Task: estimate the r2SCAN result for amorphous Zn57In25Sn18 oxide (remark: a learned potential made the glass).
Answer: static dielectric constant 14.8

Q: What does r2SCAN give for melt-quenched amorphous Ge₀.₅Si₀.₂₇B₀.₂₃Ox (remark: a learned potential made the glass)?
A: The static dielectric constant is 4.85.

Task: estimate the r2SCAN result for melt-quenched amorphous La₀.₄₉Hf₀.₂₃Zr₀.₁₆Sc₀.₁₂Ox (remark: a learned potential made the glass).
Answer: static dielectric constant 22.4

Q: What does r2SCAN give for melt-quenched amorphous silicon strontium oxynitride (Si₀.₆₈Sr₀.₃₂O₀.₄₀₁N₀.₈₅₃) (remark: a learned potential made the glass)?
A: The static dielectric constant is 9.92.

Task: estimate the r2SCAN result for melt-quenched amorphous Ti₀.₅La₀.₄₁Zr₀.₀₉Ox (remark: a learned potential made the glass).
Answer: static dielectric constant 23.9

Task: estimate the r2SCAN result for melt-quenched amorphous Ta₀.₆₁Al₀.₃₃Ti₀.₀₆Ox (remark: a learned potential made the glass).
Answer: static dielectric constant 14.1

Task: estimate the r2SCAN result for amorphous Si61N25C14 at 2.700 g/cm³ (remark: a learned potential made the glass).
Answer: static dielectric constant 12.7

Task: estimate the r2SCAN result for amorphous Al38Hf33Si29 oxynitride with 32% N (remark: a learned potential made the glass).
Answer: static dielectric constant 11.4

Task: estimate the r2SCAN result for melt-quenched amorphous silicon boron oxynitride (Si₀.₈₅B₀.₁₅O₀.₇₇N₀.₇₇) (remark: a learned potential made the glass).
Answer: static dielectric constant 6.10

Task: estimate the r2SCAN result for melt-quenched amorphous Al₀.₆₁Nb₀.₃₉Ox (remark: a learned potential made the glass).
Answer: static dielectric constant 13.4

Q: What does r2SCAN give for amorphous Al40Sn30In20Ga10 oxide (remark: a learned potential made the glass)?
A: The static dielectric constant is 13.0.

Task: estimate the r2SCAN result for amorphous La48Hf44Zr8 oxide (remark: a learned potential made the glass).
Answer: static dielectric constant 22.0

Task: estimate the r2SCAN result for melt-quenched amorphous Al₀.₅₅Si₀.₂₆P₀.₁₉Ox (remark: a learned potential made the glass).
Answer: static dielectric constant 5.80

Q: What does r2SCAN give for melt-quenched amorphous Si₀.₆₆B₀.₃₄Ox (remark: a learned potential made the glass)?
A: The static dielectric constant is 3.50.

Q: What does r2SCAN give for melt-quenched amorphous TiHfOx (Ti:Hf = 62:38) (remark: a learned potential made the glass)?
A: The static dielectric constant is 23.3.

Q: What does r2SCAN give for melt-quenched amorphous Al₀.₅₇Ti₀.₃₇W₀.₀₆Ox (remark: a learned potential made the glass)?
A: The static dielectric constant is 14.3.

Task: estimate the r2SCAN result for melt-quenched amorphous Te₀.₄₆Ge₀.₂₉Se₀.₂₅ (remark: a learned potential made the glass).
Answer: static dielectric constant 17.0

Task: estimate the r2SCAN result for melt-quenched amorphous lanthanum aluminum oxynitride (La₀.₅₁Al₀.₄₉O₀.₆₄₄N₀.₅₇₁) (remark: a learned potential made the glass).
Answer: static dielectric constant 21.2

Q: What does r2SCAN give for melt-quenched amorphous Zn₀.₅₆Mg₀.₂₆Si₀.₁₈Ox (remark: a learned potential made the glass)?
A: The static dielectric constant is 11.2.

Q: What does r2SCAN give for amorphous Zr79Ti21 oxide (remark: a learned potential made the glass)?
A: The static dielectric constant is 24.7.

Q: What does r2SCAN give for melt-quenched amorphous silicon boron oxynitride (Si₀.₅₆B₀.₄₄O₀.₈₅₃N₀.₆₁₈) (remark: a learned potential made the glass)?
A: The static dielectric constant is 5.10.

Q: What does r2SCAN give for melt-quenched amorphous silicon aluminum oxynitride (Si₀.₆₈Al₀.₃₂O₀.₆₄₉N₀.₇₉₄) (remark: a learned potential made the glass)?
A: The static dielectric constant is 7.72.

Task: estimate the r2SCAN result for melt-quenched amorphous Ta₀.₆₆Hf₀.₂₈La₀.₀₆Ox (remark: a learned potential made the glass).
Answer: static dielectric constant 19.6

Q: What does r2SCAN give for melt-quenched amorphous zirconium hafnium lanthanum oxynitride (Zr₀.₆₇Hf₀.₂₄La₀.₀₉O₁.₃₅N₀.₄₀₃) (remark: a learned potential made the glass)?
A: The static dielectric constant is 26.0.